When LiGaSi2O6 (C2/c) is calculated with r²SCAN, the computed least direct gap is 5.53 eV. We ran r²SCAN on Li3MgPd2Si2 (R3m) and found that its least plasma energy over polarisations is 6.89 eV, its share of sunlight that a flat surface absorbs is 24 %, its plasmonic quality −ε1/ε2 at 633 nm is 4.26, its reflectance at 633 nm is 87 % and its transmittance of daylight through a film 10 nm thick is 78 %. When KMo6S8 (R-3) (wavelength: 555, thickness: 200) is calculated with r2SCAN, for the best-conducting or the mean polarisation (remark: above a zero of ε1 at 0.68 eV that is too damped to count), the energy of the lowest plasmon for the best-conducting or the mean polarisation is 20.31 eV. We ran r²SCAN on RaAl6Ge2 (I4/mmm) and found that its resistivity at 300 K of a square wire 8 nm wide in r2SCAN is 17.4 μΩ cm. When Mg2Al2Se5 (P-3m1) is calculated with r2SCAN+rVV10, the lowest optical vibration at Γ is 38 cm⁻¹, the highest vibration at Γ, with the longitudinal shift is 480 cm⁻¹ and the least principal static permittivity is 7.32. We ran an optimally tuned hybrid (PBE-based, with a spin-orbit correction) on NbSe$_{2}$Cl$_{2}$ (C2/m, No. 12) and found that its computed excess of the least direct gap over the band gap, by the optimally tuned hybrid is 0.09 eV. We ran r2SCAN+rVV10 on Ca$_{3}$GeSe$_{4}$ (R3m, No. 160) and found that its energy of formation is -1.8 eV per atom. We ran r²SCAN on the lithium palladium antimonide Li$_{2}$PdSb (F$\bar{4}$3m, No. 216) and found that its phonon-limited resistivity at 300 K along the best direction in r2SCAN is 14.22 μΩ cm, its ratio of the highest to the lowest resistivity by direction in r2SCAN is 1, its phonon-limited resistivity at 77 K by Ziman's formula in r2SCAN is 2.61 μΩ cm, its rise of the phonon-limited resistivity with temperature at 300 K in r2SCAN is 0.359 % per K, its Drude lifetime of the electrons at 300 K in r2SCAN is 9.5 fs and its plasma energy in r2SCAN is 6.02 eV.